First-principles data

Compound; Symmetry; Case; Functional; Remark; Result
polar dissociation of an isolated GeCl2I molecule to GeCl2⁺ and I⁻ by electron impact; -; -; CCSD(T)//ωB97X-D3(BJ); not checked against measurements; reaction threshold energy from thermochemistry at 0 K 7.93 eV
interstitial H in amorphous InGaZnO4 (cooled at 270 K/ps); -; Fermi level at the conduction band minimum, against ½H2; DD-PBE0; "a learned potential made the glass; not checked against measurements"; "standard deviation over samples of the lowest formation energy among all sites, charge +1 0.16 eV; standard deviation among samples of the energy of formation at the energetically most favourable site for charge -1, considering only hydridic H at charge -1 0.20 eV"
the reaction MoO2(acac)2* + O* → MoO2(acac)* + CH3C(O)2CHC(CH3)O* on Mo(111); -; acac: acetylacetonate; rev-vdW-DF2; this method puts whole depositions too far uphill; reaction energy with each species adsorbed separately -0.64 eV
orthorhombic nickel monosilicide (NiSi); Pnma; Ag atom occupying a Ni lattice site; LAK + defect scattering theory; not checked against measurements; Tr(Δρ_0)/(3c) (c → 0) 2.12 μΩ cm per at.%
amorphous In-Ga-Zn oxide (In:Ga:Zn = 1:2:1); -; O atom (bonded to 2 Ga at 1.79 to 1.81 Å), defect-free, quenched sample 4; LAK on r2SCAN geometries; "such values missed their lab check; a learned potential made the glass"; C_Q (e²qQ/h) of ¹⁷O -5.65 MHz
amorphous SiO2 with a surface OH density of 4.1 nm⁻²; -; etch step (*O)3SiCl + HCl(g) + H2O(g) → (*O)2SiCl2 + *OH + H2O(g) (HCl breaking the Si-O back bond, with H2O as the proton's relay), Si site, reactant r(Si-O) = 1.60, 1.62, 1.64 Å and r(Si-Cl) = 2.04 Å, rupture of the 1.64 Å bond, A_cell = 1.45 nm²; HSE06-D3(BJ)//r2SCAN+rVV10; "one patch of a glass that a learned potential made; one site of one small amorphous model; the reference surface relaxed to a lower form; the surface is metastable, as it has a lower form"; lowest unoccupied eigenvalue of the reacted slab, referenced to the vacuum level, with no gas-phase products present -1.90 eV
Me-amd* + BH* formation from BHN(C(CH3)(NCH3))(CH3)* on a (111)-oriented Ir surface; -; Me-amd: N,N'-dimethylacetamidinate; harmonic transition-state theory on optB88-vdW//rev-vdW-DF2; the same calculation in rev-vdW-DF2 missed its lab check on barriers; "base-10 logarithm of the forward reaction rate constant in s⁻¹ at 200 °C 9.5; base-10 logarithm of the forward reaction rate constant in s⁻¹ at 300 °C 10.4; base-10 logarithm of the forward reaction rate constant in s⁻¹ at 400 °C 11.1; 300 °C reverse rate constant per site at unit coverages, log10(k/s⁻¹) 8.4"
Ti(CH3C(CH2)CH3)(CH3)Cl2 adsorbed on Al-terminated γ-TiAl(110); -; -; rev-vdW-DF2; "this method missed its lab check; some starts fell apart, so it may be short-lived"; formation energy referenced to solid Ti and gas-phase CH4, HCl and H2 -0.71 eV
bond scission of adsorbed RhO(CH2CHCHCH2) that gives Rh(CH2CHCHCH2)* and O* on rhodium (111); -; -; harmonic transition-state theory on r2SCAN+rVV10//rev-vdW-DF2; "the same calculation in rev-vdW-DF2 missed its lab check on barriers; the saddle has no imaginary mode on a rigid slab; DFT didn't follow the whole path; the slab's lower magnetic state isn't used"; "base-10 logarithm of the forward reaction rate constant in s⁻¹ at 200 °C 12.3; base-10 logarithm of the forward reaction rate constant in s⁻¹ at 300 °C 12.4; base-10 logarithm of the forward reaction rate constant in s⁻¹ at 400 °C 12.4; 300 °C reverse rate constant per site at unit coverages, log10(k/s⁻¹) 10.9"
dissociative attachment process e + SiF(NH3) → F⁻ + Si(NH3) in the gas phase; -; -; B2GP-PLYP-D3(BJ)//ωB97X-D3(BJ); not checked against measurements; reaction threshold energy from thermochemistry at 0 K 2.51 eV
gas-phase electron-impact dissociative ionization TaO2Cl + e⁻ → Cl⁺ + TaO2 + 2e⁻; -; -; CCSD(T)//ωB97X-D3(BJ); not checked against measurements; reaction threshold energy from thermochemistry at 0 K 17.44 eV
substitutional S on the Al site at the Al3Sc(111)/Ru(0001) coincidence interface; -; substitutional Al site, distance to interface 3.3 Å, area per solute atom 0.87 nm², surface unit cell ratio 3:13, rotation angle 16.1°, Ru strain 2.7% and 2.7%; r²SCAN; "not checked against measurements; an idealized interface, with no sites tried inside the Ru; the two sides sheared, so it depends on the coverage"; energy of the segregated solute minus that of the solute on a substitutional site in bulk Al3Sc -0.61 eV